Calculated properties

When a Ga atom (bonded to 4 O; 2.66 Å from the defect) at interstitial H (charge -1; as a hydroxyl; nearest metals Ga at 2.2 Å, Zn at 2.3 Å, Ga at 2.7 Å, Ga at 2.7 Å and In at 3.0 Å) in InGaZnO₄ in the amorphous state is calculated with r2SCAN (remark: such values missed their lab check; a learned potential made the glass; metals trap two of the electrons, and in HSE06 such forms are almost never as stable as charge +1), the ⁷¹Ga quadrupolar coupling constant C_Q is 14.7 MHz and the EFG asymmetry parameter η is 0.35.